Computed values

* surface reaction BH<sub>3</sub>(ads) → BH<sub>2</sub>(ads) + H(ads) on Cp-covered Mo(110) (2.3 Cp nm⁻²), lateral cell area: 1.75 nm²: rev-vdW-DF2 (remark: this method missed its lab check on clean surfaces' barriers; the barrier may be too high, as the path starts above the reactants' lowest state; the clean surface's cell may differ in width) transition-state destabilization relative to the clean surface, both energies referenced to the gas (positive = less stable) -0.06 eV
* CH<sub>3</sub>OH(ads) → CH<sub>3</sub>(ads) + OH(ads) on Ir(211) at an acac precoverage of 1.6 nm⁻², 1.82 nm² cell, acac: acetylacetonate: optB88-vdW//rev-vdW-DF2 (remark: the same calculation in rev-vdW-DF2 missed its lab check on clean surfaces' barriers; the layer has a lower arrangement that the search missed; the barrier may be too high, as the path starts above the reactants' lowest state; the search may have missed a lower arrangement of the layer; the clean surface's cell may differ in width) transition-state destabilization relative to the clean surface, both energies referenced to the gas (positive = less stable) 0.17 eV